## ordered GeSe₀.₇₅S₀.₂₅ (#2), Siᵢ, an ordered alloy
r2SCAN+rVV10 with HSE06 band edges results
remark: a charge may not be stable; a lower state may be missing
E(4+/2+) - E_VBM: 0.07 eV
E_CBM - E(4+/2+): 1.39 eV

## zircon-type hafnium silicate, nearest-neighbor B(Si)–Al(Si) pair, charge -1, spin 1/2, about Cs symmetry, nucleus: Hf with 8 O at 2.08 to 2.36 Å, 2.36 Å from the atom with the most spin
HSE results
remark: the isotropic part lacks core polarization
isotropic hyperfine coupling constant of ¹⁷⁷Hf: -10.6 MHz
¹⁷⁷Hf anisotropic hyperfine parameter b (A∥ = a + 2b): -0.51 MHz

## rhombohedral bismuth selenide (#166), Si(Bi), in the growth that favours it most, with chemical potentials relative to the elements of -0.19 eV for Si and 0 eV for Bi
r2SCAN+rVV10 with HSE06 band edges + a hydrogenic model with r2SCAN's band mass results
remark: not checked against measurements
energy of formation for net charge 0 with the electron chemical potential at the VBM: 1.25 eV

## reaction AlH(CH₃)₂* + NiCl₂* → AlH(CH₃)₂Cl* + NiCl* on the Al-terminated Ni₂Al₃(101̄1) surface
harmonic transition-state theory on optB88-vdW//rev-vdW-DF2 results
remark: the same calculation in rev-vdW-DF2 missed its lab check on barriers
log10 of the forward rate coefficient in s⁻¹ per surface site at 200 °C, for unit coverages of the reactants: 8.3
log10 of the forward rate coefficient in s⁻¹ per surface site at 300 °C, for unit coverages of the reactants: 9.0
log10 of the forward rate coefficient in s⁻¹ per surface site at 400 °C, for unit coverages of the reactants: 9.4
base-10 logarithm of the per-site reverse rate constant in s⁻¹ at 300 °C and unit coverages: 8.4

## Br-Si(100) surface (2×1, 1 Br on each dimer atom), etch step (*Si)2(*SiBr)SiBr + F2(g) → (*Si)2SiBrF + *SiBrF (F2 breaking the Si-Si dimer bond), 1.18 nm² cell
HSE06-D3(BJ)//r2SCAN+rVV10 results
remark: not checked against measurements
binding energy of the reactant to the surface (negative if bound): 0.05 eV
reaction energy from separated reactants to product: -6.06 eV
ΔE_r for the best of the sites examined (separated reactants to product): -6.26 eV

## cubic gallium arsenide, Os(Ga), net spin 0 μB at charge +1 and 1 μB at charge 0
DD-r2SCAN results
ΔQ (+1/0): 2.41 amu^½ Å
maximum atomic displacement between charge states +1 and 0: 0.12 Å

## a-GaZnO (Ga:Zn = 2:1), O atom (bonded to 2 Ga and 1 Zn; 3.16 Å from the defect) at an O vacancy holding two H (charge +2; as one H on metal and a hydroxyl; the missing O was bonded to 2 Ga and 2 Zn; nearest metals Ga at 1.9 Å, Zn at 1.9 Å, Ga at 2.4 Å, Zn at 2.5 Å and Zn at 3.3 Å)
r²SCAN results
remark: not checked against measurements; a learned potential made the glass; without the cell's charged background, about 0.2 eV higher per unit of positive charge; with the core hole its sign may differ
initial-state O 1s core-level shift (CLS) from the mean O binding energy in the defect-free film: 0.51 eV
O 1s BE shift (initial state only, same atom, defective minus pristine): 0.02 eV

## c-boron nitride, nearest-neighbor Hᵢ–Hᵢ pair, charge +1, spin 1/2, about C3v symmetry, nucleus: H with 1 B at 1.31 Å, part of the defect and with the most spin
HSE results
remark: this charge is never the stable one
smallest-magnitude principal value of the ¹H hyperfine tensor: 857 MHz
intermediate-magnitude principal value of the ¹H hyperfine tensor: 857 MHz
¹H principal hyperfine coupling constant (largest in magnitude): 941 MHz

## aqueous conversion of [Hf(C6H5O3)(OH)3(H2O)] (distorted octahedral, singlet, ligand bound by 1 carbonyl O and 1 phenolic O) to [Hf(C6H5O3)(OH)3(H2O)2] (pentagonal bipyramidal, singlet, ligand bound by 1 carbonyl O and 1 phenolic O), balanced by liquid water; ligand, in any protonation state: maltolate
LC-ωPBE-D3(BJ)/SMD//B3LYP-D4 with no outer waters results
remark: not checked against measurements
ΔG⦵ at 25 °C: 31.3 kJ/mol

## substitutional Pd on the Cu site in amorphous Cu₅₀Ta₅₀, mean over sites
PBEsol on r2SCAN geometries results
remark: not checked against measurements; a learned potential made the glass; only 2 sites gave a value
substitution energy relative to bulk Pd and bulk Cu: -0.64 eV

## Mn-doped GaN (P63mc, 2.78% of Ga sites substituted, 1.2×10²¹ cm⁻³), periodic array of neutral dopants, at the undoped r2SCAN lattice, site symmetry 3m, no spin-orbit coupling
HSE06 on r2SCAN geometries results
remark: not checked against measurements
Mn character at the bottom of the conduction band: 0.4 %
CBM exchange splitting ΔE_ex (minority − majority): 0.019 eV

## the reaction N2H4* → NH2NH* + H* on Rh(211) precovered with 1.7 (Cp) per nm², 1.78 nm² cell
harmonic transition-state theory on optB88-vdW//rev-vdW-DF2 results
remark: the same calculation in rev-vdW-DF2 missed its lab check on clean surfaces' barriers; the search may have missed a lower arrangement of the layer
log10 of the forward rate constant in s⁻¹ at 200 °C: 7.9
log10 of the forward rate constant in s⁻¹ at 300 °C: 8.8
log10 of the forward rate constant in s⁻¹ at 400 °C: 9.4
base-10 logarithm of the per-site reverse rate constant in s⁻¹ at 300 °C and unit coverages: 2.9

## W(NtBu)2(NMe2)2 adsorbed on Ge(100)-(2×1), with one OH and one H on each dimer, and every OH on the same side of the row, coverage 0.39 per nm², intact
r2SCAN+rVV10 results
deformation energy of the substrate: 0.15 eV
adsorbate strain energy (distortion/interaction analysis): 0.08 eV
interaction energy (E_int) of the distorted fragments, adsorbate and surface: -1.17 eV
non-local dispersion part of the adsorption energy: -0.64 eV

## CF4 adsorbed on a free monolayer of WS2, coverage 0.72 per nm², intact
HSE06-D3//r2SCAN+rVV10 results
remark: not checked against measurements
E_slab+ads − E_slab − E_ads,free: -0.18 eV

## the gas-phase protolysis AlFI2 + HI → AlI3 + HF
CCSD(T)//ωB97X-D3(BJ) results
remark: the same calculation in ωB97M-V missed its lab check on activation energies; the saddle lies below the separated products; its basis overbinds saddles with such heavy atoms, so the barrier is probably too low
Δ‡H at 298 K (singlet PES, referenced to separated reactants): 8.0 kJ/mol

## rutile germanium dioxide, La(Ge)
DD-RSH-CAM results
nearest-neighbor La-O distance (charge state +1): 2.22 Å
off-center displacement of La (charge state +1): 0.43 Å
nearest-neighbor La-O distance (charge state 0): 2.14 Å
off-center displacement of La (charge state 0): 0.41 Å
nearest-neighbor La-O distance (charge state -1): 2.17 Å
off-center displacement of La (charge state -1): 0.32 Å